With r²SCAN+U, we obtain for BaEr2CoO5 (Immm) (remark: 4f levels left out) a calculated electronic band gap of 2.42 eV.

Calculations on La2HTe2F (#187) with HSE06 yield a calculated electronic band gap of 2.25 eV.

Calculations on CoCO3 (cobalt carbonate) (#62) with HSE06 yield a calculated electronic band gap of 4.75 eV.

With GW (G₀W₀@HSE06), we obtain for Y5Mo2O12 (#5) a calculated electronic band gap of 1.87 eV.